an O vacancy with 2 N in place of 2 O beside it near the interface of amorphous SiO2 on amorphous InGaZnO4, 0.7 Å into the amorphous InGaZnO4 from interface 2 | TASK (remark: one site in one model; its depth differs with its charge; the same calculation in HSE06 missed its lab check) | transition level above valence band of amorphous InGaZnO4 (+2/+1): 0.23 eV | transition level above valence band of amorphous InGaZnO4 (+1/0): 1.95 eV | transition level above valence band of amorphous InGaZnO4 (0/-2): 2.39 eV
N_O near the a-Al2O3/a-InGaZnO4 interface, 0.6 Å into the a-InGaZnO4 from interface 2 | TASK (remark: one site in one model; a metastable level in HSE06; includes a wider rearrangement of the stack; an unsure charge correction; the same calculation in HSE06 missed its lab check) | transition level above valence band of amorphous InGaZnO4 (+3/+2): 1.10 eV
interstitial oxygen near the interface between amorphous HfO2 and the underlying amorphous InGaZnO4, 0.8 Å into the amorphous InGaZnO4 from interface 2, bonded to 1 Hf + 1 In + 1 O at charge +1, bonded to 1 Ga + 2 Hf at charge -2 | TASK (remark: one site in one model; the glass itself may hold the carrier; includes a wider rearrangement of the stack; not converged with the cell's size; the same calculation in HSE06 missed its lab check) | transition level above valence band of amorphous InGaZnO4 (0/-2): 1.84 eV